Computed values

r2SCAN gives AgTlTe in Pnma (remark: doubtful: it includes the strain energy of another functional's geometry) a ΔH$_{f}$ of -0.26 eV per atom. When AgTlTe (Pnma) is measured, the formation enthalpy is -0.217 eV/atom (298 K, EMF).
r2SCAN+rVV10 predicts that a neutral Al monovacancy in tetragonal AlSb in #119 (under +1.6% of biaxial strain in the (001) plane, 54-atom cell, Al-rich) (remark: doubtful: it includes the strain energy of another functional's geometry) has a defect formation enthalpy ΔH$_{f}$ of 2.97 eV.